| Formula | Symmetry | System | Theory | Remark | Result |
|---|---|---|---|---|---|
| Cu2ZnSnSe3S | Cm | electrons | r2SCAN + spin-orbit coupling | The undoped crystal's own electrons and holes change the coefficient by 10 μV/K or more up to 10¹⁸ per cm³ at 300 K, up to 10¹⁹ at 600 K and up to 10¹⁹ at 900 K, and the second set's often at heavier doping and lower temperature too. Those values hang on the gap, and on giving electrons and holes the same relaxation time. r2SCAN usually makes a gap too narrow. HSE06 gives these bands a gap of 0.68 eV | largest ratio of power factor to scattering time at 600 K with a thermopower of at least 100 μV/K in magnitude 12 ×10¹⁰ W/(m K² s) |
| SrCa$_{2}$O$_{3}$ | P$\bar{3}$m1, No. 164 | - | r2SCAN | - | electron-phonon contribution to the band gap temperature coefficient at room temperature (fixed lattice) -0.32 meV/K; electron-phonon zero-point renormalization of the band gap (fixed lattice) -368 meV; explicit electron-phonon contribution to the E$_{g}$ shift at room temperature (zero-point plus thermal) -399 meV |
| Cd$_{4}$Te$_{3}$S | Pmn2$_{1}$, No. 31 | - | r2SCAN+rVV10 | - | mean onsite force constant of the cadmium atoms 80 N/m; mean onsite force constant of the tellurium atoms 106 N/m; mean onsite force constant of the sulfur atoms 118 N/m |
| CaMg$_{2}$F$_{6}$ | C2/m, No. 12 | at T = 300 K | r2SCAN | - | median free path of the heat carriers 18 nm; median v$_{g}$ of heat-carrying phonons 3.1 km s⁻¹; median phonon scattering time for heat-carrying modes 5.1 ps |
| BaPbGeO$_{4}$ | P2$_{1}$2$_{1}$2$_{1}$, No. 19 | - | r2SCAN | without LO-TO splitting | highest Γ-point phonon frequency 778 cm-1 |
| MnHfSe$_{4}$ | P2/m, No. 10 | - | r2SCAN+rVV10 | - | rms displacement of Se along the a axis at 298 K 0.096 angstrom; √⟨u_b²⟩ of Se at 298 K 0.092 angstrom; rms displacement of Se along c at 298 K 0.104 angstrom |
| BaIn$_{2}$P$_{2}$ | P6$_{3}$/mmc, No. 194 | - | r2SCAN+rVV10 | - | Ba-projected ⟨ω$_{ph}$⟩ 90 cm-1; In-projected ⟨ω$_{ph}$⟩ 113 cm-1; P-projected ⟨ω$_{ph}$⟩ 249 cm-1 |
| La$_{3}$O$_{3}$S | R$\bar{3}$, No. 148 | - | r2SCAN | - | static dielectric constant κ 18.9 |
| ReTe2 | P-1 | holes | HSE06 + spin-orbit coupling | - | thermoelectric power (TEP) at 900 K with doping of 1e+18 per cubic centimetre 309 uV/K; thermoelectric power (TEP) at 900 K with doping of 1e+19 per cubic centimetre 444 uV/K; thermoelectric power (TEP) at 900 K with doping of 1e+20 per cubic centimetre 271 uV/K; thermoelectric power (TEP) at 900 K with doping of 1e+21 per cubic centimetre 89 uV/K |
| tellurium(IV) oxide | C2, No. 5 | - | r2SCAN | signs depend on the cell's orientation | electro-optic tensor element r$_{43}$ -12.3 pm/V; electro-optic tensor element r$_{22}$ -7.16 pm/V; electro-optic tensor element r$_{61}$ -6.76 pm/V; electro-optic tensor element r$_{41}$ -5.35 pm/V; electro-optic tensor element r$_{63}$ -3.97 pm/V; electro-optic tensor element r$_{32}$ -3.32 pm/V |
| NASICON-type silver zirconium phosphate | - | - | r2SCAN | - | ΔE$_{f}$ -2.75 eV/atom |
| Pt$_{3}$In$_{7}$ | Im$\bar{3}$m, No. 229 | n-type conduction | HSE06 + spin-orbit coupling | - | maximum PF/τ at room temperature 0.56 ×10¹⁰ W/(m K² s); maximum PF/τ at 600 K 0.30 ×10¹⁰ W/(m K² s); maximum PF/τ at 900 K 0.33 ×10¹⁰ W/(m K² s) |